First-principles data

1. amorphous SiO₂ with 4.1 OH per 100 Å² of surface, reaction O-[C5H13O2Si]* + MoF6 → O-MoF5* + [C5H13O2Si]F at a full inhibitor layer of trimethoxy(propyl)silane (bound by Si(nPr)(OMe)3 + H* → SiC5H13O2* + CH4O; 2.8 per nm²), less one molecule per cell,, 1.45 nm² slab cell, gas phase at 10 Pa: transition-state theory on r2SCAN+rVV10 (remark: not checked against measurements; from a constrained structure, not a true saddle; one patch of a glass that a learned potential made; the slab has a lower form; with estimated vibrations) log10 of the frequency factor for reaction of the adsorbed molecule in s⁻¹ at 400 °C 11.1, base-10 logarithm of the unimolecular rate constant from the adsorbed state in s⁻¹ at 400 °C -1.2
2. solid Co(C6H10)(C5H5) (C6H10 has SMILES C=C(C)C(=C)C), crystal of discrete molecules packed in P21/c, 4 f.u. in the primitive cell: r2SCAN-D4//rev-vdW-DF2 (remark: the same calculation in rev-vdW-DF2 missed its lab check on differences between like compounds) static energy of sublimation ΔE_sub, phonons and molecular vibrations excluded 81.7 kJ/mol, molar enthalpy of sublimation at T = 298 K 75.6 kJ/mol, van der Waals (D4) contribution to the static-lattice sublimation energy 50.2 kJ/mol
3. H-covered 4H-SiC(000-1) with bilayer steps, reaction SiH2Cl2(g) + H* → SiH2Cl* + HCl(g) (exchange with a surface group; the two bonds swap partners) at a surface Si atom at a step's edge, 2.62 nm² cell: ωB97M-V//r2SCAN+rVV10 (remark: not checked against measurements; a higher saddle may lie on the way) activation barrier from the adsorbed state 2.81 eV, ETS − E(separated reactants) 2.37 eV, Eb,rev referenced to the adsorbed products 1.69 eV, energetic span δE, max(Ej − Ei) with state j after state i, desorption included 2.81 eV
4. SiI3OC(CH3)(CHC(CH3)(O)) adsorbed on Si-terminated IrSi(011) (axes b < a < c): detailed balance with unit sticking on r2SCAN+rVV10//rev-vdW-DF2 (remark: the same calculation in rev-vdW-DF2 missed its lab check on binding energies; a lower, chelated state may have been missed) log10 of the rate constant for desorption in s⁻¹ at 200 °C -10.5, log10 of the rate constant for desorption in s⁻¹ at 300 °C -5.2, log10 of the rate constant for desorption in s⁻¹ at 400 °C -1.5
5. two H sitting in one O vacancy of amorphous In-Zn oxide having In:Zn = 5:1, avg. over sites: r²SCAN (remark: a learned potential made the glass; not checked against measurements) insertion energy per H into the vacancy from H₂ gas, empty charge state +2, filled charge state 0, EF = CBM (negative means favourable) 0.79 eV, insertion energy per H into the vacancy from H₂ gas, empty charge state 0, filled charge state 0, EF = CBM (negative means favourable) 0.01 eV
6. reaction MoO2(acac)2(g) → Mo(s) + 2 C2H2(g) + 6 CO(g) + 5 H2(g), acac: acetylacetonate: r2SCAN+rVV10//rev-vdW-DF2 (remark: this method missed its lab check, putting depositions too far uphill) ΔE_elec of reaction 16.47 eV, Gibbs free energy change at 200 °C for gaseous reactants and products each at 1 bar 6.51 eV, Gibbs free energy change at 300 °C for gaseous reactants and products each at 1 bar 4.78 eV, Gibbs free energy change at 400 °C for gaseous reactants and products each at 1 bar 3.04 eV
7. amorphous phase of In-Ga-Zn-O with 1:2:1 cation stoichiometry, O atom (bonded to 1 Ga and 3 Zn; 3.46 Å from the defect) at an O vacancy (charge 0; the missing O was bonded to 1 In, 2 Ga and 1 Zn; nearest metals In at 1.4 Å, Ga at 1.8 Å, Zn at 2.5 Å, Ga at 2.5 Å and Ga at 3.5 Å): r²SCAN (remark: not checked against measurements; a learned potential made the glass; with the core hole its sign may differ) initial-state O 1s core-level binding energy shift relative to the O average in the defect-free film 0.07 eV, initial-state ΔBE(O 1s) vs. the same atom without the defect 0.34 eV
8. amorphous In-Ga-Zn oxide (In:Ga:Zn = 2:1:1), O atom (bonded to 3 In and 1 Zn; 2.69 Å from the defect) at interstitial H (charge -1; as H on metal; nearest metals Zn at 1.7 Å, Zn at 1.7 Å, In at 2.5 Å, Ga at 3.0 Å and Zn at 3.2 Å): r²SCAN (remark: not checked against measurements; a learned potential made the glass; usually not the lowest form at this charge; without the cell's charged background, about 0.2 eV higher per unit of positive charge; with the core hole its sign may differ) initial-state O 1s core-level binding energy shift relative to the O average in the defect-free film -0.17 eV, initial-state ΔBE(O 1s) vs. the same atom without the defect -0.19 eV